Simulation summary

a stepped Al(100) surface with a single Mn adatom at a close-packed step was studied in transition-state theory on r2SCAN+rVV10 (remark: this method missed its lab check on barriers; the adatom is metastable, as it's lower once it enters or rearranges the surface; the prefactor is assumed, and may be tenfold off), where its kex,down per path (T = 25 °C) equals 4.2e+07 s⁻¹, its kex,down per path (T = 100 °C) equals 4.4e+08 s⁻¹, its kex,down per path (T = 250 °C) equals 6.2e+09 s⁻¹ and its kex,down per path (T = 400 °C) equals 2.7e+10 s⁻¹.
Within transition-state theory on r2SCAN+rVV10 with PBEsol's prefactor, a single Bi adatom at a B step (with a triangular microfacet) of Rh(111) (remark: this method missed its lab check on barriers; the slab's magnetism may be an artefact; the prefactor is assumed, and may be tenfold off) is found to have a kex,down per path (T = 25 °C) of 690 s⁻¹, a kex,down per path (T = 100 °C) of 51000 s⁻¹, a kex,down per path (T = 250 °C) of 6.9e+06 s⁻¹ and a kex,down per path (T = 400 °C) of 1e+08 s⁻¹.